Crystal; Space group; Case; Method; Calculated smallest valence-to-conduction band gap at the same k-point [eV]
rhombohedral PbCdSSe; R3m, #160; under 1 GPa pressure; HSE06@PBE; 1.376
monoclinic Ga2AlBAs4; Pm, #6; uniaxial [100] strain of +1.5%; PBEsol0; 1.967
monoclinic In3V3N8; Pm, #6; -; DFT (r2SCAN); 1.517
AgO4I; I-42m; -; vdW-DF; 0.878